Calculated properties

| formula | case | method | remark | solute segregation energy, referenced to a substitutional site in bulk Rh (negative values favour segregation) [eV] |
|---|---|---|---|---|
| Mo-doped Σ7 (321)[1̄11] symmetric tilt grain boundary in fcc Rh | replacing rhodium 1.9 Å from the grain-boundary plane, one solute atom for every 0.81 nm² | r2SCAN | this method missed its lab check | 0.03 |